With PBEsol, we obtain for SnGe4Te5 (Cm) (-1.2% uniaxial strain along [100]) (remark: doubtful) a c of 17.53 angstrom, a nearest-neighbor distance averaged over all atoms of 2.858 angstrom, a maximum distance from Te to its first-shell neighbors of 3.238 angstrom and a ⟨ε⊥⟩ of 0.290 %. Calculations on rhombohedral Sn3GeTe4 (R3m) (under biaxial strain of -2.4% in the (10-10) plane) with PBEsol yield a c of 10.57 angstrom, a crystallographic density Dx of 6.682 g/cm^3, a nearest-neighbor distance averaged over all atoms of 2.955 angstrom, a min. Te–1NN distance of 2.871 angstrom, a maximum distance from Te to its first-shell neighbors of 3.324 angstrom and an out-of-plane strain normal to (10-10) of 2.174 %. Calculations on tetragonal SmZnSi (P4/nmm) (-1.5% [100] uniaxial strain) with PBE yield a c of 7.111 angstrom, a crystallographic density Dx of 6.467 g/cm^3, a nearest-neighbor distance averaged over all atoms of 2.754 angstrom, a min. Si–1NN distance of 2.592 angstrom, a maximum distance from Si to its first-shell neighbors of 2.622 angstrom and a ⟨ε⊥⟩ of 0.389 %. With r2SCAN, we obtain for Ba3Sn2TiO9 (P4/mmm) (+1.6% biaxial strain in the (100) plane) a c of 12.44 angstrom, a crystallographic density Dx of 6.654 g/cm^3, a nearest-neighbor distance averaged over all atoms of 2.201 angstrom, a min. Sn–1NN distance of 2.027 angstrom, a maximum distance from Sn to its first-shell neighbors of 2.130 angstrom and an out-of-plane strain normal to (100) of -0.996 %. With PBEsol, we obtain for trigonal CaAgGaSb2 (P3m1) (under biaxial strain of +0.5% in the (10-10) plane) a c of 7.397 angstrom, a crystallographic density Dx of 5.838 g/cm^3, a nearest-neighbor distance averaged over all atoms of 2.800 angstrom, a min. Ga–1NN distance of 2.687 angstrom, a maximum distance from Ga to its first-shell neighbors of 2.812 angstrom and an out-of-plane strain normal to (10-10) of -0.587 %. With PBE, we obtain for tetragonal Mg2SnSiN4 (I-4) (under biaxial strain of -1.5% in the (100) plane) a c of 8.756 angstrom, a crystallographic density Dx of 4.250 g/cm^3, a nearest-neighbor distance averaged over all atoms of 1.888 angstrom, a min. Si–1NN distance of 1.768 angstrom, a maximum distance from Si to its first-shell neighbors of 1.769 angstrom and an out-of-plane strain normal to (100) of 1.456 %. Calculations on hexagonal CdS (P63mc) (under biaxial strain of -0.5% in the (10-10) plane) with PBE yield a c of 13.62 angstrom, a crystallographic density Dx of 4.618 g/cm^3, a nearest-neighbor distance averaged over all atoms of 2.564 angstrom, a min. Cd–1NN distance of 2.563 angstrom, a maximum distance from Cd to its first-shell neighbors of 2.567 angstrom and an out-of-plane strain normal to (10-10) of 0.527 %. In the lab, unstrained CdS (wurtzite, P63mc) shows a density of 4.84 g/cm³. With r2SCAN, we obtain for rhombohedral ZrNb5N6 (R32) (under biaxial strain of +3% in the (10-10) plane) a c of 17.20 angstrom, a crystallographic density Dx of 7.817 g/cm^3, a nearest-neighbor distance averaged over all atoms of 2.226 angstrom, a min. Nb–1NN distance of 2.207 angstrom, a maximum distance from Nb to its first-shell neighbors of 2.293 angstrom and an out-of-plane strain normal to (10-10) of -1.732 %. Calculations on AuAsO2 (P4mm) with PBE (remark: doubtful) yield a c of 4.585 angstrom. With PBEsol, we obtain for Pb6SnS7 (R-3) (-3% uniaxial strain along [11-20]) a c of 10.32 angstrom, a crystallographic density Dx of 7.482 g/cm^3, a nearest-neighbor distance averaged over all atoms of 2.903 angstrom, a min. S–1NN distance of 2.874 angstrom, a maximum distance from S to its first-shell neighbors of 2.974 angstrom and a ⟨ε⊥⟩ of 1.036 %. With PBE, we obtain for rhombohedral AuSbTe2 (R3m) (under biaxial strain of -4.5% in the (11-20) plane) a c of 20.25 angstrom, a crystallographic density Dx of 8.907 g/cm^3, a nearest-neighbor distance averaged over all atoms of 2.828 angstrom, a min. Te–1NN distance of 2.765 angstrom, a maximum distance from Te to its first-shell neighbors of 3.327 angstrom and an out-of-plane strain normal to (11-20) of 5.375 %. Calculations on hexagonal B2NSb (P-6m2) with rev-vdW-DF2 (remark: doubtful) yield a c of 7.339 angstrom.